the reaction H2* → 2 H* on Ir(111) precovered with 7.8 CO per nm², 1.03 nm² cell by optB88-vdW//rev-vdW-DF2 (remark: the same calculation in rev-vdW-DF2 missed its lab check on clean surfaces' barriers; DFT didn't follow the whole path) => barrier height from the adsorbed reactant to the transition state 0.21 eV, E<sub>a</sub>,rev (from separately adsorbed products) 0.82 eV, apparent activation energy relative to the gas-phase reactant 0.13 eV
baddeleyite (zirconium oxide), yttrium-for-zirconium substitution next to a niobium-for-zirconium substitution, charge -1, spin 1/2, about C1 symmetry, nucleus: O with 1 Zr at 2.01 Å, 1 Nb at 2.03 Å and 1 Y at 2.29 Å, 2.03 Å from the atom with the most spin by r2SCAN on HSE06 geometries (remark: in a test radical the isotropic part was over 25% off the all-electron value) => ¹⁷O A<sub>iso</sub> 0.23 MHz, axial component of the ¹⁷O hyperfine tensor, (A∥ − A<sub>iso</sub>)/2 -3.56 MHz
breaking of the Si-O bond in a cluster model of SiO<sub>2</sub>, SiF<sub>3</sub>-OSiH<sub>3</sub>, on reaction with F⁻ in the aqueous phase, 6 additional explicit H₂O, etchant at 1 mol L⁻¹, associative reaction path by LC-ωPBE-D3(BJ)/SMD//B3LYP-D4 (remark: this method missed its lab check; the change with temperature is unreliable) => log10 k (Eyring, per bond, k in s⁻¹, 80 °C, 1 M etchant) 7.8
rock-salt PbSe (Fm-3m), In on Pb's site by r2SCAN+rVV10 with HSE06 band edges (remark: spin-orbit coupling matters here, and is left out; this method missed its lab check) => (1+/1-) thermodynamic transition level above the valence band edge 0.57 eV, (1+/1-) thermodynamic transition level below the conduction band edge 0.15 eV